DFT results

Within r2SCAN+rVV10, the etch step (*O)3Si(OH) + HCl(g) → (*O)2SiCl(OH) + *OH (HCl breaking the Si-O back bond) on a-SiO$_2$, surface OH number density = 4.1 per nm² (at a site where one Si atom starts bonded to O at 1.59, O at 1.61, O at 1.64, O at 1.65 Å, 1.45 nm² cell) (remark: not checked against measurements; one patch of a glass that a learned potential made; one site of one small amorphous model; the surface is metastable, as it has a lower form) is found to have a reactant adsorption energy before reaction (negative means binding) of -0.52 eV, an E(product) − E(separated reactants) of 0.50 eV and a reaction energy relative to the separated reactants, at the most favorable site found of -0.68 eV.
Within ωB97M-V//r2SCAN+rVV10, the reaction N-H* + AlMe2Cl → N-AlMeCl* + CH4 (first ligand exchange) on β-Si$_3$N$_4$ (0001) surface with NH$_2$ and NH densities of 6.0 and 6.0 nm⁻², respectively (1.50 nm² cell) (remark: not checked against measurements) is found to have a reactant adsorption energy (negative if bound) of -1.75 eV, a ΔE$_{rxn}$ from the separated reactants to the separated products of -1.35 eV, a reaction energy at the most stable site found, from separated reactants to separated products of -2.21 eV, a reaction energy to the adsorbed product state, referenced to the separated reactants, before desorption of -1.54 eV and a desorption energy of the volatile product of 0.19 eV.
Within HSE06-D3(BJ)//r2SCAN+rVV10, the reaction Si-H* + SiMe3(OEt) → Si-SiMe3* + EtOH (ligand exchange on a hydrogen-ended surface) on dimerized Si(100)-(2×1), θ(H) = 1 ML, one H on every dimer atom (1.18 nm² cell) (remark: not checked against measurements) is found to have a reactant adsorption energy (negative if bound) of -0.51 eV, a ΔE$_{rxn}$ from the separated reactants to the separated products of 0.39 eV, a reaction energy to the adsorbed product state, referenced to the separated reactants, before desorption of 0.06 eV and a desorption energy of the volatile product of 0.33 eV.
Within rev-vdW-DF2//r2SCAN+rVV10, the reaction C2H2(g) → C2H2* (addition to dangling bonds; one C atom bonds to each site) at the two atoms of one dimer (bare Ge and bare Ge) on 2×1 reconstruction of the clean Si(001) surface (2.36 nm² cell) (remark: not checked against measurements) is found to have a reactant adsorption energy (negative if bound) of -0.52 eV and an energy of the product relative to the separated reactants of -1.68 eV.
The reaction BCl3(g) + H* → BCl2* + HCl(g) (exchange with a surface group; the two bonds swap partners) at a surface Ge atom on H-terminated Ge(110) (1.36 nm² cell) was studied in RPBE//r2SCAN+rVV10 (remark: not checked against measurements), where its reactant adsorption energy (negative if bound) equals 0.15 eV, its ΔE$_{rxn}$ from the separated reactants to the separated products equals 1.03 eV, its reaction energy to the adsorbed product state, referenced to the separated reactants, before desorption equals 1.06 eV and its desorption energy of the volatile product equals -0.03 eV.